Simulation summary

1. trigonal SnPtS3Te (P3m1), uniaxial strain ∥ [11-20]: -1.6%: r2SCAN+rVV10 cell volume per atom 22.9 Å3/atom